Computed values

According to r2SCAN, Cs2VP2 in No. 72 has a D_calc of 3.70 g cm⁻³, a formation energy with respect to competing phases of -56 meV atom⁻¹, an energy of cohesion of 3.24 eV/atom and a density of states at the Fermi level of 0.05 per eV per atom.
According to r²SCAN+rVV10, Li3Mn4AgBi4 in No. 115 has a D_calc of 7.09 g cm⁻³ and an energy of cohesion of 2.86 eV/atom.
According to PBE, Y2Co7 in No. 166 has a D_calc of 7.62 g cm⁻³, a formation energy with respect to competing phases of 7 meV atom⁻¹, an energy of cohesion of 4.98 eV/atom and a density of states at the Fermi level of 1.61 per eV per atom.
At the r2SCAN level, PbSO4 in I-42m shows a D_calc of 5.68 g cm⁻³ and an energy of cohesion of 4.43 eV/atom. Experiment gives PbSO4 (Pnma) a cohesive energy of 2390.4 kJ/mol (298 K). Experiment gives PbSO4 (anglesite, Pnma) a density of 6.38 g/cm³ (measured specific gravity).
According to r2SCAN, Li2CuSb in No. 216 has a D_calc of 5.30 g cm⁻³ and an energy of cohesion of 2.87 eV/atom.
At the r2SCAN level, Ba2Mn2ZnAs2O2 in No. 139 shows a D_calc of 5.97 g cm⁻³ and an energy of cohesion of 4.16 eV/atom.
At the PBE level, CrAsS8 in No. 1 shows a D_calc of 2.09 g cm⁻³, a formation energy with respect to competing phases of 52 meV atom⁻¹ and an energy of cohesion of 3.34 eV/atom.
At the r2SCAN level, UMnAl in No. 74 shows a D_calc of 10.20 g cm⁻³ and an energy of cohesion of 4.25 eV/atom. In experiments on UMnAl (MgZn2 type (C14), P63/mmc), the density is 10.58 g/cm³ (X-ray density).
According to r²SCAN+D4, LiScSe2 in No. 74 has a D_calc of 4.35 g cm⁻³ and a formation energy with respect to competing phases of 62 meV atom⁻¹.
At the r²SCAN+rVV10 level, CsRuO3F3 in No. 146 shows a D_calc of 4.28 g cm⁻³, a formation energy with respect to competing phases of 135 meV atom⁻¹ and an energy of cohesion of 3.94 eV/atom.
At the r2SCAN level, Ca2LaGa in I4/mmm shows a D_calc of 3.88 g cm⁻³, a formation energy with respect to competing phases of 252 meV atom⁻¹, an energy of cohesion of 2.83 eV/atom and a density of states at the Fermi level of 0.46 per eV per atom.
According to PBE, Mn2NbN2H in No. 194 has a D_calc of 7.25 g cm⁻³, a formation energy with respect to competing phases of 171 meV atom⁻¹, an energy of cohesion of 4.98 eV/atom and a density of states at the Fermi level of 0.59 per eV per atom.
According to r²SCAN+rVV10, In2TaNb2S6 in R32 has a D_calc of 5.52 g cm⁻³, a formation energy with respect to competing phases of 11 meV atom⁻¹, an energy of cohesion of 5.25 eV/atom and a density of states at the Fermi level of 0.26 per eV per atom.
According to r2SCAN, VOsSi in No. 62 (NSP calculation) has a D_calc of 10.90 g cm⁻³, an energy of cohesion of 6.23 eV/atom and a density of states at the Fermi level of 0.938 per eV per atom.
According to r²SCAN+D4, Hg3Se2Br2 in No. 199 has a D_calc of 7.37 g cm⁻³ and a formation energy with respect to competing phases of -50 meV atom⁻¹. Measurements on Hg3Se2Br2 (monoclinic, C2/m) find a density of 7.577 g/cm³ (calculated from lattice parameters).
At the r2SCAN level, HgCdO2 in No. 12 shows a D_calc of 8.89 g cm⁻³, a formation energy with respect to competing phases of -23 meV atom⁻¹ and an energy of cohesion of 2.66 eV/atom.
According to PBE, K5LiO2I2 in No. 55 has a D_calc of 2.88 g cm⁻³, a formation energy with respect to competing phases of 37 meV atom⁻¹ and an energy of cohesion of 2.81 eV/atom.
At the r2SCAN level, Zr2TeBr6 in C2/m shows a D_calc of 4.18 g cm⁻³, a formation energy with respect to competing phases of 22 meV atom⁻¹ and an energy of cohesion of 3.90 eV/atom.
At the r2SCAN level, LiBa4Bi3O12 in Im-3m shows a D_calc of 7.43 g cm⁻³, a formation energy with respect to competing phases of -29 meV atom⁻¹ and an energy of cohesion of 4.53 eV/atom.
According to r2SCAN, V6FeP in I4/mmm has a D_calc of 6.47 g cm⁻³, a formation energy with respect to competing phases of 112 meV atom⁻¹, an energy of cohesion of 4.81 eV/atom and a density of states at the Fermi level of 0.51 per eV per atom.
At the PBE level, Gd3MnI3 in No. 11 shows a D_calc of 6.36 g cm⁻³, a formation energy with respect to competing phases of 10 meV atom⁻¹, an energy of cohesion of 3.56 eV/atom and a density of states at the Fermi level of 0.82 per eV per atom.
At the r2SCAN level, KAgHgS2 in I-4m2 shows a D_calc of 5.61 g cm⁻³, a formation energy with respect to competing phases of 86 meV atom⁻¹ and an energy of cohesion of 2.56 eV/atom.
At the r2SCAN level, K4Mn3FeTe8 in No. 5 shows a D_calc of 4.36 g cm⁻³, a formation energy with respect to competing phases of 123 meV atom⁻¹, an energy of cohesion of 2.93 eV/atom and a density of states at the Fermi level of 0.42 per eV per atom.
According to r2SCAN, Sr2BN2(N3) in No. 166 has a D_calc of 2.93 g cm⁻³, a formation energy with respect to competing phases of 35 meV atom⁻¹ and an energy of cohesion of 5.02 eV/atom.
At the r2SCAN level, Nb6GaSn in No. 200 shows a D_calc of 8.63 g cm⁻³, a formation energy with respect to competing phases of 38 meV atom⁻¹, an energy of cohesion of 5.80 eV/atom and a density of states at the Fermi level of 1.16 per eV per atom.
At the r2SCAN level, HgIr2S4 in No. 227 shows a D_calc of 8.82 g cm⁻³, a formation energy with respect to competing phases of -25 meV atom⁻¹ and an energy of cohesion of 4.26 eV/atom.
According to PBE, CeCrTaO6 in No. 2 has a D_calc of 6.56 g cm⁻³ and an energy of cohesion of 6.71 eV/atom.
At the r2SCAN level, Ta3Mo3BP2 in No. 189 shows a D_calc of 11.88 g cm⁻³, a formation energy with respect to competing phases of -6 meV atom⁻¹, an energy of cohesion of 6.65 eV/atom and a density of states at the Fermi level of 0.17 per eV per atom.
According to r2SCAN, Ti3CuC in Pm-3m has a D_calc of 5.20 g cm⁻³, an energy of cohesion of 5.54 eV/atom and a density of states at the Fermi level of 0.44 per eV per atom.
According to r2SCAN, CsAgO in No. 139 has a D_calc of 5.23 g cm⁻³ and an energy of cohesion of 3.00 eV/atom. In the lab, CsAgO (KAgO type, I-4) shows a density of 5.1 g/cm³ (directly measured density).
According to r²SCAN+U, Sr2NiO3Cl in No. 129 has a D_calc of 4.89 g cm⁻³, a formation energy with respect to competing phases of 16 meV atom⁻¹ and a density of states at the Fermi level of 0.19 per eV per atom.
At the r2SCAN level, Mn2Fe2Co in No. 129 shows a D_calc of 7.65 g cm⁻³, an energy of cohesion of 4.18 eV/atom and a density of states at the Fermi level of 0.498 per eV per atom.